Calculations on trigonal In3Ga3P4Sb2 (P3m1, No. 156) with PET-OMat-S (machine-learned potential) yield a Hill-averaged shear modulus GH of 26.99 GPa, a Young's modulus (Voigt–Reuss–Hill average) of 69.11 GPa, an elastic tensor component C11 of 88.56 GPa, an elastic tensor component C12 of 32.11 GPa, an elastic tensor component C13 of 30.86 GPa and an elastic tensor component C33 of 108.8 GPa.